Compound	Space group	Functional	Mean distance from Cd to its 8 nearest neighbours [Å]
orthorhombic Mg2CdTi3Ru3Ir3	Imm2, no. 44	r2SCAN	2.719
orthorhombic La3ZnCd	Cmcm, no. 63	r2SCAN	3.316